DFT results

Calculations on MgRh2Zn [Fm-3m] with r2SCAN yield an electronic density of states near the Fermi level (within about 0.2 eV) of 0.592 states/eV per atom, a mean carrier speed at the Fermi energy of 6.007 10⁵ m/s, a direction-averaged Drude plasma frequency of 7.020 eV and a direction-averaged ρλ of 7.536 10⁻¹⁶ Ω m². With r2SCAN, we obtain for wurtzite MgTe [P63mc] (+3% biaxial strain in the (0001) plane) an out-of-plane strain ε⊥ for the (0001) orientation of -2.441 %. With PBEsol, we obtain for Zn2SSe [No. 5] a static dielectric constant κ of 9.7. Calculations on Fe7Al2 [No. 164] with MACE-MPA-0 (machine-learned potential) yield a C44 of 70.48 GPa, a VRH Poisson's ratio of 0.297, a vL (polycrystal) of 6.434 km s⁻¹, a S-wave velocity of the polycrystalline material of 3.455 km s⁻¹ and a θD from elastic constants of 500.9 K.